DFT results

HfRu on top of ZnO(0001) by r2SCAN with HSE06 band edges (remark: this method failed its lab check) => ΦBn -0.43 eV, ΦBp 2.93 eV
tetragonal Ir3Si(001)/cubic BaSe(100) stack by r2SCAN+rVV10 with HSE06 band edges (remark: this method failed a lab check: a barrier's change between two metals on one substrate) => ΦBn 0.77 eV, ΦBp 1.90 eV